Ni4GeS4Se [R3m] was studied in PET-OMat-S (machine-learned potential), where its lowest ω_opt(Γ) (< 0 if imaginary) equals 61.83 cm^-1.

CdCoMn2 [F-43m] was studied in PBEsol (remark: not the ground state), where its formation energy from the elements equals 0.43 eV atom⁻¹.